Crystal & Space group & Theory & Remark & Result \\
\hline
monoclinic ordered BeSiP$_{1.5}$As$_{0.5}$ & C2 & GGA-PBEsol & - & directional harmonic mean hole mass ⟨1/m$_{h}$*⟩⁻¹ 0.284 m0; isotropic shear modulus μ (Hill approximation) 67.26 GPa; VRH Young's modulus 162.9 GPa; Poisson's ratio (Voigt–Reuss–Hill average) 0.211; polycrystalline P-wave velocity 7.893 km s⁻¹ \\
tetragonal ordered NaMgP$_{0.5}$Sb$_{0.5}$ & P4mm & WC & - & directional harmonic mean hole mass ⟨1/m$_{h}$*⟩⁻¹ 0.467 m0 \\
monoclinic Sr$_{2}$AgAuO$_{4}$ (strontium silver gold oxide) & C2/m & MS0 & - & directional harmonic mean hole mass ⟨1/m$_{h}$*⟩⁻¹ 0.791 m0 \\
monoclinic ordered PbZnSe$_{0.5}$S$_{0.5}$Te & Pm & r²SCAN & - & directional harmonic mean hole mass ⟨1/m$_{h}$*⟩⁻¹ 0.627 m0 \\
CaS2 & C2/c & HSE & doubtful & directional harmonic mean hole mass ⟨1/m$_{h}$*⟩⁻¹ 1.042 m0 \\
orthorhombic YAgS$_{2}$ (yttrium silver sulfide) & P2$_{1}$2$_{1}$2$_{1}$ & GGA-PBEsol & - & directional harmonic mean hole mass ⟨1/m$_{h}$*⟩⁻¹ 0.627 m0; isotropic shear modulus μ (Hill approximation) 28.95 GPa; VRH Young's modulus 76.45 GPa; Poisson's ratio (Voigt–Reuss–Hill average) 0.321; polycrystalline P-wave velocity 4.632 km s⁻¹ \\
orthorhombic BaCdF$_{4}$ (barium cadmium fluoride) & Cmcm & r²SCAN & doubtful & directional harmonic mean hole mass ⟨1/m$_{h}$*⟩⁻¹ 2.444 m0 \\
tetragonal AgAsN$_{2}$ & I$\bar{4}$2d & GGA-PBEsol & doubtful: the gap is so narrow that the bands may be inverted & directional harmonic mean hole mass ⟨1/m$_{h}$*⟩⁻¹ 1.230 m0 \\
monoclinic Cs$_{2}$Ti$_{2}$O$_{5}$ (cesium titanium oxide) & C2/m & r2SCAN-L & doubtful & directional harmonic mean hole mass ⟨1/m$_{h}$*⟩⁻¹ 4.232 m0 \\
MgCdAt4 & I41/a & r2SCAN+D4 & doubtful & directional harmonic mean hole mass ⟨1/m$_{h}$*⟩⁻¹ 1.244 m0 \\
rhombohedral CdPb$_{6}$STe$_{6}$ & R3m & r²SCAN & - & directional harmonic mean hole mass ⟨1/m$_{h}$*⟩⁻¹ 0.222 m0 \\
Al2CO & P-4m2 & r²SCAN & - & directional harmonic mean hole mass ⟨1/m$_{h}$*⟩⁻¹ 0.698 m0; relative energy vs. the R$\bar{3}$m polymorph 19.03 meV atom⁻¹ \\
monoclinic Ca$_{2}$Sn$_{3}$PbTe$_{6}$ (calcium tin lead telluride) & C2 & HSE & doubtful & directional harmonic mean hole mass ⟨1/m$_{h}$*⟩⁻¹ 0.128 m0 \\
cubic YGaF$_{6}$ (yttrium gallium fluoride) & Fm$\bar{3}$m & LDA & doubtful & directional harmonic mean hole mass ⟨1/m$_{h}$*⟩⁻¹ 3.737 m0 \\
monoclinic Na$_{2}$Ge$_{2}$O$_{5}$ & C2/m & r²SCAN & - & directional harmonic mean hole mass ⟨1/m$_{h}$*⟩⁻¹ 2.748 m0 \\
orthorhombic BaNb$_{2}$O$_{6}$ (barium niobium oxide) & Pbam & r²SCAN & doubtful & directional harmonic mean hole mass ⟨1/m$_{h}$*⟩⁻¹ 1.883 m0 \\
rhombohedral ordered In$_{1.5}$Al$_{0.5}$O$_{3}$ & R3 & HSE & doubtful & directional harmonic mean hole mass ⟨1/m$_{h}$*⟩⁻¹ 1.536 m0 \\
orthorhombic TaAu$_{3}$Se$_{2}$Te$_{2}$ & Cmm2 & MS2 & - & directional harmonic mean hole mass ⟨1/m$_{h}$*⟩⁻¹ 0.336 m0 \\
Na2CaSbH & P4/mmm & LDA & doubtful & directional harmonic mean hole mass ⟨1/m$_{h}$*⟩⁻¹ 0.423 m0 \\
BaSr3Mg2AsP3 & Cm & GGA-PBEsol & - & directional harmonic mean hole mass ⟨1/m$_{h}$*⟩⁻¹ 0.462 m0; ω$_{max}$(Γ) of the simulation cell 318.8 cm⁻¹; ΔE$_{mix}$ vs. Cm BaSr$_{3}$Mg$_{2}$As$_{4}$ and Cm BaSr$_{3}$Mg$_{2}$P$_{4}$ 0.681 meV atom⁻¹ \\
orthorhombic Pb$_{2}$HfGeO$_{8}$ & Cmmm & TASK & - & directional harmonic mean hole mass ⟨1/m$_{h}$*⟩⁻¹ 1.915 m0 \\
cubic BNbO$_{4}$ & F$\bar{4}$3m & BLYP & doubtful & directional harmonic mean hole mass ⟨1/m$_{h}$*⟩⁻¹ 2.033 m0 \\
half-Heusler BiRhZr & - & LDA (VWN) & - & directional harmonic mean hole mass ⟨1/m$_{h}$*⟩⁻¹ 0.349 m0 \\
Sc6YBiO12 & R-3 & LMBJ & - & directional harmonic mean hole mass ⟨1/m$_{h}$*⟩⁻¹ 2.923 m0 \\